DFT results

Formula & Space group & Case & Method & Remark & Result \\
\hline
Al2SeS & P21/m & on the lattice of Ga2SeS & MS-PBEl & - & theoretical band gap 1.49 eV \\
MgCd2Zn4Te7 & R3m & - & r2SCAN & - & volume 31.1 Å³ per atom \\
Mg4TeSeS10 & P-1 & at 2 GPa & r2SCAN & - & longest distance from Mg to its first shell of neighbours 3.087 Å; change in volume -3.908 % \\
Ni2Pd2In5Bi & P3m1 & - & r2SCAN & - & density of states within about 0.2 eV of the Fermi level 0.397 states/eV per atom \\
B2AsSb & R3m & on the lattice of B2PSb & rSCAN & - & theoretical smallest direct gap 1.581 eV \\
CdZnSnO4 & P2/m & - & r2SCAN & - & formation energy -1.61 eV per atom \\
Fe4PtPd & F-43m & +2% uniaxial strain along [001] & MACE-MPA-0 (machine-learned potential) & - & volume 13.2 Å³ per atom \\
Zr3Nb3Ir2 & Pmm2 & - & PET-OMat-S (machine-learned potential) & - & shear modulus (Hill average) 61.84 GPa; Young's modulus (Hill average) 165.7 GPa; Poisson's ratio (Hill average) 0.340; longitudinal speed of sound in a polycrystal 4.935 km/s; transverse speed of sound in a polycrystal 2.430 km/s; elastic Debye temperature 306.8 K \\
Co3Ni3Sn2 & Pm & - & HSE06 & doubtful: it includes the strain energy of another functional's geometry & formation energy -0.08 eV per atom \\
TaTi & P4/nmm & +1.5% biaxial strain in the (100) plane & SevenNet-l3i5 (machine-learned potential) & - & energy relative to the unstrained cell 1.714 meV/atom; mean in-plane stress, positive in tension 1.045 GPa \\
SrCu2O4 & I41/a & - & r2SCAN & - & lattice constant a 5.962 Å; lattice constant c 9.498 Å; density 5.483 g/cm³; mean distance to the nearest neighbour 1.940 Å; shortest distance from Sr to its first shell of neighbours 2.543 Å; longest distance from Sr to its first shell of neighbours 2.604 Å \\
LiCa2AgCl6 & R3 & at 1 GPa & N12 & - & volume 23.4 Å³ per atom \\
Ge6SSe3Te2 & P3m1 & +3% biaxial strain in the (0001) plane, other dimensions held & HSE06 & doubtful: two programs disagree under PBEsol & energy relative to the unstrained cell 15.66 meV/atom \\
LiAg2PCl6 & R3 & -1% biaxial strain in the (0001) plane & HSE06+D3 & - & theoretical band gap 4.44 eV \\
CrO & P42/mmc & -1.6% biaxial strain in the (001) plane & PBEsol & - & electron effective mass 0.54 electron masses \\
Sc2Mn2CSi2 & C2/m & no spin & r2SCAN & - & volume 13.9 Å³ per atom \\
HfVSe2Te2 & P-3m1 & - & rMS-RPBEl & - & theoretical band gap 0.00 eV \\
La2Co3RuGe4 & P-4m2 & - & PBEsol & - & transverse speed of sound in a polycrystal 2.803 km/s; elastic Debye temperature 360.9 K \\
Ba2PbBi2 & Ibam & - & HSE06 & - & theoretical band gap 0.24 eV \\
Ir2Pt5Ge3Si5 & R3m & - & PET-OMat-S (machine-learned potential) & - & formation energy -0.13 eV per atom \\
ZrCo5NiGe6 & Cmm2 & +2% biaxial strain in the (010) plane, other dimensions held & r2SCAN & - & magnetic moment 0.46 μB per atom \\
RuCu6Pd2 & Immm & - & PBEsol & doubtful & formation energy 0.05 eV per atom \\
Zr2TiCo2Si3 & Cmc21 & -1% biaxial strain in the (001) plane & HISS & - & theoretical band gap 0.00 eV \\
Cd3MnS3Se & Amm2 & +2% biaxial strain in the (001) plane & PBEsol+DMFT & - & largest lasting moment of a d shell in the paramagnet 4.794 μB; largest instantaneous moment of a d shell 4.816 μB \\
YVO4 & I41/amd & - & r2SCAN & - & electron effective mass 1.19 electron masses \\
InGa5P2Sb4 & P3m1 & - & MACE-MPA-0 (machine-learned potential) & - & lowest optical phonon at the zone centre (negative if imaginary) 27.16 cm⁻¹ \\
Ca4Mn3Zn & Pmm2 & - & AM05 & - & theoretical band gap 0.00 eV \\
LuFeSi & Cmcm & - & HSE06 & doubtful: it relaxed to a cell whose proportions differ from the given one's by over 8% & volume 17.6 Å³ per atom \\
Zr3TaMn8 & R3m & spins ferromagnetic & SOGGA & - & density of states within about 0.4 eV of the Fermi level 1.265 states/eV per atom; spin polarisation near the Fermi level 20.58 %; largest spin moment on one atom 0.863 μB \\
RaCd2P2 & P-3m1 & - & HSE06 & - & theoretical band gap 1.21 eV \\
Cs2LiCrBr6 & P-3m1 & spins parallel & PBE0 & - & theoretical band gap 3.89 eV \\
KGaGeO4 & I-4 & I-4 order with 100% unlike pairs & CAM-B3LYP & - & theoretical band gap 8.61 eV \\